Calculated properties

Crystal  Symmetry  Functional  Remark  Energy of formation [eV per atom]  measured
GaSiO₃  P3̄1m  DFT (PBEsol)  -  -2.37  -
Ru₄Au₅  I4/mmm  MACE-MPA-0 (machine-learned potential)  -  0.29  -
Cd₃Hg₃SeTe₅  P3m1  SG4  -  -0.23  -
Au3Ag4  C2/m  r²SCAN-L  doubtful: it includes the strain energy of another functional's geometry  -0.01  -
WIr₃  Pm3̄m  SOGGA  -  -0.29  -
Ti₃SiO  Cmcm  r2SCAN meta-GGA  -  -1.61  -
LaIrSb  P6̄2m  HSE06 hybrid DFT  doubtful: it includes the strain energy of another functional's geometry  -0.99  -
Ba4Ag3Al  Pmm2  GAM  doubtful: it includes the strain energy of another functional's geometry  0.13  -
Pt2Au3  R-3m  SG4  doubtful: it includes the strain energy of another functional's geometry  0.03  -
Sn₆SSe₅  C2/m  DFT-LDA  doubtful: it includes the strain energy of another functional's geometry  -0.45  -
AsO2  Pnma  rev-vdW-DF2  -  -1.23  As2O4 (phase not stated): formation enthalpy = -734.3 kJ/mol (298 K)
Sc₈Se₆Te₃S₃  P2/m  r²SCAN+D3(BJ)  -  -1.83  -
Ti₆PdSb  Pm3̄  r²SCAN+SOC  doubtful: it includes the strain energy of another functional's geometry  -0.40  -
Mn₄VFeGe₂N₂  I422  BEEF-vdW  doubtful  -0.25  -
barium trisulfide  Aea2  HSE06 hybrid DFT  doubtful: two programs disagree under PBEsol  -1.18  -
SrInClBr₂  P2₁/m  DFT (PBEsol)  -  -1.72  -